compound  case  method  remark  dissociation energy D_0 [eV]
gas-phase dissociation GaH2Ph⁻ → GaHPh⁻ + H  -  ωB97M-V//ωB97X-D3(BJ)  not checked against measurements  2.44
RuO2(OH)⁻(g) → RuO2⁻(g) + OH(g)  -  ωB97M-V//ωB97X-D3(BJ)  not checked against measurements  3.67
gas-phase dissociation Zn(CH2Ph)Cl⁺ → Zn(CH2Ph) + Cl⁺  -  ωB97M-V//ωB97X-D3(BJ)  not checked against measurements  9.40
gas-phase elimination of an atomic fluorine anion from CoF4⁻ to leave CoF3  -  ωB97M-V//ωB97X-D3(BJ)  not checked against measurements  3.90
gas-phase cleavage of the parent ion ZrCl4(PH3)⁺ into the fragment ion ZrCl3(PH3)⁺ and atomic Cl  -  ωB97M-V//ωB97X-D3(BJ)  not checked against measurements  1.47
fragmentation pathway [Ta(O)H2]⁺ → Ta(O)H + [H]⁺ (gas phase)  -  ωB97M-V//ωB97X-D3(BJ)  not checked against measurements; a ground state's spin is unsure  8.60
the gas-phase dissociation WH3⁻ → WH2⁻ + H  -  ωB97M-V//ωB97X-D3(BJ)  not checked against measurements  3.07
gas-phase dissociation TaF5(OMe2)⁻ → TaF5⁻ + Me2O  -  ωB97M-V//ωB97X-D3(BJ)  not checked against measurements  0.46
SnCl⁻ formation by gas-phase elimination of atomic Br from SnClBr⁻  -  ωB97M-V//ωB97X-D3(BJ)  not checked against measurements  3.64
SiH3(OH)⁺ → OH⁺ + SiH3 (gas phase)  -  ωB97M-V//ωB97X-D3(BJ)  not checked against measurements  7.40
gas-phase elimination of an atomic chlorine anion from ReCl4⁻ to leave ReCl3  -  ωB97M-V//ωB97X-D3(BJ)  not checked against measurements  3.27
the gas-phase dissociation SnMe3Br⁻ → SnMe2Br + CH3⁻  -  ωB97M-V//ωB97X-D3(BJ)  not checked against measurements  3.20
the gas-phase dissociation Fe(C2H4)(CO)3⁺ → Fe(CO)3⁺ + C2H4  -  ωB97M-V//ωB97X-D3(BJ)  not checked against measurements; far from the other functionals; a ground state's spin is unsure  1.27
the gas-phase dissociation Ni(CO)2(PH3)⁻ → Ni(CO)2⁻ + PH3  -  ωB97M-V//ωB97X-D3(BJ)  not checked against measurements; the double hybrid and the other functionals disagree  1.04
gas-phase dissociation Nb(O)Me⁺ → NbO + CH3⁺  -  ωB97M-V//ωB97X-D3(BJ)  not checked against measurements  5.13
the gas-phase dissociation AsH2(NEt2)⁺ → AsH2 + NEt2⁺ (rearranged)  -  ωB97M-V//ωB97X-D3(BJ)  not checked against measurements; the ion is at best metastable  -0.26
gas-phase dissociation SiBr(NMe2)⁻ → Si(NMe2)⁻ + Br  -  ωB97M-V//ωB97X-D3(BJ)  not checked against measurements; a ground state's spin is unsure  4.11
gas-phase dissociation Nb(NtBu)Br3⁻ → Nb(NtBu)Br2⁻ + Br  -  ωB97M-V//ωB97X-D3(BJ)  not checked against measurements  3.91
the gas-phase dissociation VI⁻ → V + I⁻  -  ωB97M-V//ωB97X-D3(BJ)  not checked against measurements; a ground state's spin is unsure  1.25
the gas-phase dissociation MoO2ClBr⁻ → MoO2Br + Cl⁻  -  ωB97M-V//ωB97X-D3(BJ)  not checked against measurements  3.36
loss of SiHCl2 from gas-phase Si2HCl5⁺ to form SiCl3⁺  parent molecule: pentachlorodisilane  ωB97M-V//ωB97X-D3(BJ)  not checked against measurements  1.37
gas-phase cleavage of the parent ion HfFCl3⁺ into the fragment ion HfFCl2⁺ and atomic Cl  -  ωB97M-V//ωB97X-D3(BJ)  not checked against measurements  1.62
gas-phase dissociation ZrCl3(OtBu)⁺ → ZrCl3 + OtBu⁺ (rearranged)  -  ωB97M-V//ωB97X-D3(BJ)  not checked against measurements  1.03
[In(PH3)]⁺ → [PH3]⁺ + In (gas phase)  -  ωB97M-V//ωB97X-D3(BJ)  not checked against measurements  4.69